Calculated properties

With r2SCAN+SOC, we obtain for the point defect Pb_Ir in SnIr (space group #164) (1 in 18) a near-Fermi-level density of states (DOS, window half-width ≈ 0.4 eV) of 0.442 states/eV per atom.